DFT results

BiSbSeTe$_{2}$, two-dimensional crystal by MS1 (remark: doubtful) -> ionization energy 5.20 eV
W$_{4}$MoS$_{6}$Te$_{4}$ (Cm), two-dimensional crystal, number of layers: 1 by rVV10 -> cleavage energy 0.43 J/m²